DFT results

With r²SCAN with spin-orbit coupling, ΔSCF scaled to measurement, we obtain for Sr2InTaO6 (P21/c) (ion: Bi3+, site: In) a Bi³⁺ A-band absorption energy of 3.57 eV. With r²SCAN with spin-orbit coupling, ΔSCF scaled to measurement, we obtain for Ta2In5La5Sr4O24 (P-1) a Bi³⁺ A-band absorption energy of 3.27 eV.